Calculated properties

[r²SCAN] niobium germanide (NbGe) in P2₁3, single aluminum impurity atom: dilute heat of solution of Al = 0.26 eV, dissolution energy of aluminum at saturation = 0.62 eV, change in supercell volume due to one Al atom = -1.0 Å³
[r²SCAN] YSi2 in P6/mmm, dilute Al solute: dilute heat of solution of Al = -0.22 eV, dissolution energy of aluminum at saturation = -0.15 eV, change in supercell volume due to one Al atom = 4.1 Å³